Computed values

A sheet of HfPt3S8 in C2/m (1 layer) was studied in HSE06+D3 (remark: doubtful), where its orientationally averaged effective hole mass (harmonic average) equals 0.942 m_e.

Mg2Cd2S3Te in No. 160 was studied in r²SCAN+rVV10, where its orientationally averaged effective hole mass (harmonic average) equals 0.476 m_e.

Within rev-vdW-DF2, Zr3S5Te in R3 is found to have an orientationally averaged effective hole mass (harmonic average) of 0.394 m_e.

InSbTe3 in Pnma was studied in rVV10 (remark: doubtful: the gap is so narrow that the bands may be inverted), where its orientationally averaged effective hole mass (harmonic average) equals 0.327 m_e.